Simulation summary

Calculations on monoclinic Mg8PtZn2 (C2/m, monoclinic) with DFT-r2SCAN yield a reflectance (450 nm) of 78 %, a reflectance (550 nm) of 78 %, a reflectance (633 nm) of 79 % and a reflectance (650 nm) of 79 %.
Calculations on trigonal Ba6N3HCl2 (P-3m1, trigonal) with r²SCAN+rVV10 shifted to the HSE06 gap yield a refractive index at long wavelengths of 2.24, an electronic permittivity of 5.01, a refractive index at 589 nm of 2.47, a birefringence at long wavelengths of 0.013, a birefringence at 589 nm of 0.010 and an onset of direct absorption at 1 per μm of 2.28 eV.
Calculations on CuNi2F6 (P42/mnm) with r²SCAN+U yield a formation energy of -2.15 eV per atom.
With DFT-r2SCAN, we obtain for Ni4Zn3Al (P4/mmm) a bulk modulus of 171 GPa.
With DFT-r2SCAN, we obtain for orthorhombic Tm4Zn5Ge6 (Cmc21, orthorhombic) an electrons per atom (filled shells, Tm 5d) of 2.3, a band centre from the Fermi level (filled shells, Tm 5d) of -3.32 eV, an electrons per atom (filled shells, Zn 3d) of 9.9, a band centre from the Fermi level (filled shells, Zn 3d) of -8.12 eV, an electrons per atom (filled shells, Ge 4s) of 1.5 and a band centre from the Fermi level (filled shells, Ge 4s) of -9.31 eV.
Calculations on cubic MgTi3N (Pm-3m, cubic) with DFT-r2SCAN yield a states at the Fermi level of 0.59 per eV per atom.
With DFT-r2SCAN, we obtain for recoil-free γ-ray resonance absorption by iridium-193 in tetragonal Zr4RhIr (I422, tetragonal) an isomer shift against Ir metal (Ir) of 2.53 mm/s.
Calculations on C13H4F5N (P-1) with r²SCAN+rVV10 yield an electrons per atom (filled shells, C 2p) of 2.5, a band centre from the valence band top (filled shells, C 2p) of -5.67 eV, an electrons per atom (filled shells, H 1s) of 0.7, a band centre from the valence band top (filled shells, H 1s) of -6.28 eV, an electrons per atom (filled shells, N 2p) of 3.6 and a band centre from the valence band top (filled shells, N 2p) of -3.81 eV.